Simulation summary

Formula  Space group  Case  Theory  Remark  Result
rough fcc Rh(110) surface with 0.5 monolayer of self-adatoms randomly distributed over lattice sites  -  sample-averaged (N = 2), 123 Å² surface area per cell  DFT (r2SCAN)  not checked against measurements  fraction of reflected electrons with conserved in-plane wavevector 0.42; interband reflection probability of electrons 0.44
gaseous SO2F2  -  name: sulfuryl fluoride  ωB97M-V//ωB97X-D3(BJ)  not checked against measurements  vertical IE 13.45 eV; adiabatic IP 12.87 eV; E(neutral) − E(anion) at the anion's equilibrium geometry 4.26 eV
wurtzite GaN  P63mc  Os on Ga's site, net spin 0 μB at charge +1 and 1 μB at charge 0  DD-r2SCAN + one-dimensional multiphonon theory with HSE06 coupling  other routes probably dominate; such values missed their lab check badly, and real capture can be far faster  direct non-radiative multiphonon capture cross-section for electrons at 300 K, defect initially in charge state +1 1.4e-14 cm²
amorphous In-Ga-Zn oxide (In:Ga:Zn = 2:1:1)  -  Zn atom (bonded to 4 O; 2.56 Å from the defect) at interstitial H (charge +1; as a hydroxyl; nearest metals Zn at 2.6 Å, In at 2.6 Å, In at 2.6 Å, Zn at 3.0 Å and Ga at 3.0 Å)  HSE06 on r2SCAN geometries  such values missed their lab check; a learned potential made the glass; the sign means little, as η is near 1  zinc-67 quadrupolar coupling C_Q 30.9 MHz
3C-SiC  F-43m, No. 216  N_i defect, Δμi = 0 for all elements, relative to the elemental phases  rev-vdW-DF2 with HSE06 band edges  a lower state may be missing; not checked against measurements  formation energy (EF = Eg/2) 4.29 eV; stable charge state q at midgap EF 1 e
gaseous InMeCl2⁻  -  doublet, anion of: dichloro(methyl)indium  ωB97X-D3(BJ)  -  In Hirshfeld charge 0.19 e; Hirshfeld (stockholder) charge of the coordinated methyl group -0.28 e; net charge on each Cl atom from Hirshfeld population analysis -0.46 e; Hirshfeld Nα − Nβ for the In atom 0.69; Hirshfeld spin population of the methyl group 0.17; Hirshfeld spin population on each Cl atom 0.07
In-Ga-Zn oxide (amorphous, 2:1:2 metal atomic ratio)  -  O atom (bonded to 1 In and 2 Zn; 3.11 Å from the defect) at an O vacancy holding one H (charge +1; as H on metal; the missing O was bonded to 3 In; nearest metals In at 2.1 Å, In at 2.1 Å, In at 2.6 Å, In at 3.3 Å and Zn at 3.5 Å)  LAK on r2SCAN geometries  such values missed their lab check; a learned potential made the glass  ¹⁷O NMR quadrupolar coupling parameter C_Q 4.44 MHz
C  Fd-3m  O on C's site, charge +2, no free-carrier scattering, 1e20 defects/cm³  PBEsol (partly with r2SCAN force constants) + T-matrix and Boltzmann transport  the same calculation in r2SCAN missed its lab check on dopants that give free carriers; from a small supercell, whose images affect the defect strongly  300 K lattice thermal conductivity with phonon MFPs boundary-limited to 20 nm 68.2 W/(m·K); 300 K lattice thermal conductivity with phonon MFPs boundary-limited to 100 nm 199 W/(m·K); 300 K lattice thermal conductivity with phonon MFPs boundary-limited to 1000 nm 413 W/(m·K)
monoclinic ZnGaInO4  P2/m, No. 10  Cr_Ga defect, Ga and Zn ordered in rows, charge +1, spin 1, about Cs symmetry, nucleus: Cr with 5 O at 1.75 to 2.09 Å, part of the defect and with the most spin  hybrid DFT (HSE06)  -  ∫(ρ↑ − ρ↓) dV over the atom's Voronoi cell 1.949 electrons; local s-channel spin population (PAW-sphere projection) 0.016 electrons; p contribution to the site's PAW-sphere spin magnetisation 0.011 electrons; d-projected spin magnetization within the atom's PAW sphere 1.933 electrons
a-SiO2 slab with 4.1 surface OH per nm²  -  tetrakis(dimethylamido)hafnium adsorbed on a full inhibitor layer of methanesulfonic acid (bound by MeSO3H + OH* → CH3SO3* + H2O; 3.4 per nm²), 1.45 nm² supercell, gas pressure 10 Pa  transition-state theory on r2SCAN+rVV10  not checked against measurements; one patch of a glass that a learned potential made; the adsorbed precursor has a lower state, perhaps behind a barrier; the slab has a lower form; with estimated vibrations  log10 of the equilibrium fractional coverage of the molecular (non-dissociated) precursor state at 250 °C, ignoring its reactions -10.3
asymmetric 90° grain boundary (1 -1 0)/(0 0 -1) in D023 Al3Zr  -  -  DFT (r2SCAN)  -  excess volume per unit area 0.21 Å; min. Al-Al interatomic distance, d_min 2.56 Å; minimum Al-Zr distance 2.67 Å; min. Zr-Zr interatomic distance, d_min 3.73 Å
the aqueous cleavage of the Ge-O bond of Ge(OH)3-OGe(OH)3 (a cluster model of GeO2) by H2PO4⁻  -  3 further explicit waters, etchant at 1 mol/L, an alternative to the lowest path found, associative path  ωB97M-V/SMD//B3LYP-D4  this method missed its lab check  ΔG‡(25 °C, largest rise from reactants or any earlier minimum) 39.7 kJ/mol
RuCl2(CO)2(ads) → RuCl2(CO)(ads) + CO(ads) on O-covered Ru(0001), initial O coverage 9.8 atoms nm⁻²  -  surface cell area 1.02 nm²  rev-vdW-DF2  this method missed its lab check on clean surfaces' barriers; the layer rearranges into a higher form than its reference, and a lower one may exist; the barrier may be too high, as the path starts above the reactants' lowest state  reverse barrier height, Eb,rev, from products at infinite separation on the surface 1.22 eV
fluorine adatom on carbon-precovered molybdenum (110) (10.7 × 10¹⁴ C atoms/cm²)  -  surface cell area 1.12 nm²  rev-vdW-DF2  the surface itself rearranges; the layer rearranges into a lower form than its reference; may include a further rebuilding of the surface  shortest F–Mo bond length between adsorbate and surface 1.89 Å
interstitial B at the Σ11 (113)[1-10] symmetric tilt grain boundary in L12 Al3Sc  -  number of solute atoms per unit GB area = 1.81 nm⁻²  r2SCAN + Landauer transport  this method missed its lab check on pure metals' clean boundaries; may not be converged  additional specific resistance due to the solute -0.24 fΩ m²; RA 1.49 fΩ m²; mean electron reflection probability 46.1 %; specific Landauer conductance (per unit area) 0.3087 ×10¹⁵ S/m²
TiN(111), with a full layer of NH in the places of the next N versus amorphous HfO2 with 6.7 OH per nm²  -  initial uptake of tetrakis(dimethylamido)hafnium with no inhibitor, precursor at 10 Pa  transition-state theory on rev-vdW-DF2//r2SCAN+rVV10 (no better than guessing on published processes)  this method missed its lab check on sticking probabilities; first steps on ideal surfaces, not a film's selectivity; one patch of a glass that a learned potential made; this approach missed its lab check on selectivity  log10 of the uptake rate on NH-covered TiN over that on HfO2 (150 °C) -10.4; log10 of the uptake rate on NH-covered TiN over that on HfO2 (250 °C) -10.1; log10 of the uptake rate on NH-covered TiN over that on HfO2 (350 °C) -9.7
clean W(110) surface  -  reaction Ru(EtCp)2 → C14H17Ru* + H* (by C-H scission; Ru(EtCp)2 = bis(ethylcyclopentadienyl)ruthenium) at a full inhibitor layer of butylphosphonic acid (bound by BuPO3H2 → PC4H10O3* + ½ H2; 5.4 per nm²), less one molecule per cell,, 1.48 nm² supercell, gas pressure 10 Pa  transition-state theory on rev-vdW-DF2//r2SCAN+rVV10  not checked against measurements; an unconfirmed saddle; assumes that the H is carried off; the reference layer relaxed to a lower form; with estimated vibrations  log10(r_net / s⁻¹) per site at 150 °C, competing reactions neglected -19.2; log10(r_net / s⁻¹) per site at 250 °C, competing reactions neglected -15.9; log10(r_net / s⁻¹) per site at 350 °C, competing reactions neglected -13.6
polar Pca2₁ phase of ZrO2 with 6.25 cat.% Nd and compensating vacancies on 1.56% of O sites  -  fully relaxed, single Zr30Nd2O63 SQS  hybrid DFT (HSE06)  -  mean static dielectric constant at fixed strain 25.7; static relative permittivity εr along the long axis a at constant strain 21.5; low-frequency dielectric constant along [010], clamped cell 27.0; static dielectric constant along the polar c axis at fixed strain 28.6
splitting of a free ZnCl(NH2) molecule into neutral Zn(NH2) and Cl fragments  -  -  PBE0-D3(BJ)//ωB97X-D3(BJ)  not checked against measurements  D_0 4.53 eV
Si0.75Ge0.25(001) 2×1, Cl-covered, strained to Si, −1.0%  -  reaction H2(g) + Cl* → H* + HCl(g) (exchange with a surface group; the two bonds swap partners) at a surface Si atom, 2.36 nm² surface cell  transition-state theory on r2SCAN+rVV10  not checked against measurements; one random arrangement of the alloy  log10 of the reaction rate per free site in s⁻¹ from the gas at 1 Torr and 400 °C -10.6; log10 of the reaction rate per free site in s⁻¹ from the gas at 1 Torr and 600 °C -7.2; log10 of the reaction rate per free site in s⁻¹ from the gas at 1 Torr and 800 °C -5.0; log10 of the reaction rate per free site in s⁻¹ from the gas at 1 Torr and 1000 °C -3.5
gas-phase reaction between RuOF4 and NH3 yielding the addition product Ru(NH2)(OH)F4  -  -  ωB97X-D3(BJ)  spin-contaminated  entropy of activation at 298 K and 1 bar relative to the separated reactants on the triplet path -130.0 J/(mol K); ZPE correction to ΔH‡ (triplet surface, relative to separated reactants) -10.6 kJ/mol
clean Cu(111) surface  -  HfCl4 adsorbed on a full inhibitor layer of pivalic acid (bound by tBuCOOH → C5H9O2* + ½ H2; 3.4 per nm²), less one molecule per cell,, 1.48 nm² supercell, gas pressure 10 Pa  transition-state theory on rev-vdW-DF2//r2SCAN+rVV10  not checked against measurements; the inhibitors move aside, over an unknown barrier; with estimated vibrations  log10 of the equilibrium fractional coverage of the molecular (non-dissociated) precursor state at 250 °C, ignoring its reactions 0.0
V_O in a-Ga-Zn-O (Ga:Zn = 1:1)  -  Δμ = 0 relative to ½O2, EF = CBM, sample 3 with 162 atoms  DD-PBE0  a learned potential made the glass; not checked against measurements  formation energy of the most stable site plus percolation barrier for migration, charge +2 5.94 eV
the gas-phase dissociation ReMe⁺ → Re + CH3⁺  -  -  ωB97M-V//ωB97X-D3(BJ)  not checked against measurements  D(0 K) 4.48 eV
ZrAl3-type Pd3Mg  -  DFT-r2SCAN optimised crystal structure  r2SCAN+SOC + Boltzmann transport with a constant mean free path  not checked against measurements  [ρ(B) − ρ(0)]/ρ(0) (orbital, B ⊥ J, mean of three axes, Bλ = 100 T nm) 2.2 %; [ρ(B) − ρ(0)]/ρ(0) (orbital, B ⊥ J, mean of three axes, Bλ = 1000 T nm) 53 %; longitudinal orbital magnetoresistance Δρ/ρ at Bℓ = 100 T nm, averaged over three axes 0.80 %; longitudinal orbital magnetoresistance Δρ/ρ at Bℓ = 1000 T nm, averaged over three axes 16 %
orthorhombic Al3Pd5  Pbam, No. 55  at the r2SCAN equilibrium geometry, lattice constants ordered c < a < b  r2SCAN + Boltzmann transport with a constant mean free path  this method missed its lab check; a component's sign depends on the scattering that is assumed  ordinary RH at 295 K (H ∥ a, low-field limit, negative if electron-like) -2.24 ×10⁻¹⁰ m³/C; weak-field ordinary Hall coefficient at 295 K with the magnetic field along the b axis -5.90 ×10⁻¹⁰ m³/C; low-field ordinary Hall coefficient RH at 295 K for B ∥ c -4.31 ×10⁻¹⁰ m³/C; ordinary Hall coefficient R0 in the weak-field limit at 295 K, averaged over directions (negative for electron-like carriers) -4.15 ×10⁻¹⁰ m³/C
orthorhombic TiSi2  Fddd, No. 70  unsupported nanowire of diameter 0.47 nm with its axis along [100], made, a < b < c setting, 6 atoms per wire unit cell, composition Ti2Si4  PBEsol on rescaled r2SCAN geometries  this method missed its lab check on elements' work functions; partly reconstructed from the ideal cut  electron work function 3.95 eV
the reaction Ti(CH3)(NH3)Cl3* → Ti(CH3)(NH2)Cl3* + H* on N/Ti-terminated TiN(100)  -  -  rev-vdW-DF2  this method puts whole depositions too far uphill  reaction energy with each species adsorbed separately 0.57 eV
Al(CH3)3F* → Al(CH3)2F* + CH3* on Al-terminated Al3Ti(110)  -  -  rev-vdW-DF2  this method missed its lab check  transition-state energy relative to the adsorbed reactant 0.23 eV
interstitial O2 in amorphous InGaZnO_x (In:Ga:Zn = 5:1:6)  -  site: beside a void, species at charge 0: triplet O2, metal bonds: none for one O and In at 2.60 Å for the other, Fermi level: CBM, reference: O2 gas  DD-PBE0  a learned potential made the glass; not checked against measurements, and a related check on crystals missed; without dispersion; one site in one model  energy required to form the defect in charge state 0 1.28 eV; energy required to form the defect in charge state -1 0.29 eV; energy required to form the defect in charge state -2 -0.23 eV
dissociative electron attachment to gas-phase CoOI2 yielding O⁻ and CoI2  -  -  PBE0-D3(BJ)//ωB97X-D3(BJ)  not checked against measurements; a ground state's spin is unsure; an electronic state is unsure  thermochemical threshold Eth(0 K) 0.51 eV
h-BN on monolayer WSe2  -  B atom (bonded to 3 N at 1.44 Å; 5.1 Å into the h-BN from the interface) in a stack  HSE06 ΔSCF on HSE06+D3(BJ) geometries  atoms' shifts narrowly missed their lab check; one small model of the interface  core-level B 1s binding-energy shift (relative to the mean line inside the h-BN) 0.00 eV